Simulation summary

Formula & Case & Method & Remark & O 1s core-level binding energy shift relative to the O average in the defect-free film [eV] \\
\hline
amorphous In-Ga-Zn oxide (In:Ga:Zn = 3:1:2) & O atom (of a hydroxyl; neighbours Zn at 2.11 Å (which has 4 O), In at 2.17 Å (5 O), In at 2.34 Å (6 O); H at 0.980 Å; 0.98 Å from the defect) at interstitial H (charge +1; as a hydroxyl; nearest metals Zn at 2.4 Å, In at 2.5 Å, Zn at 2.7 Å, In at 2.8 Å and Ga at 2.8 Å) & LAK ΔSCF on r2SCAN geometries & a learned potential made the glass; without the cell's charged background, about 0.2 eV higher per unit of positive charge & 2.17 \\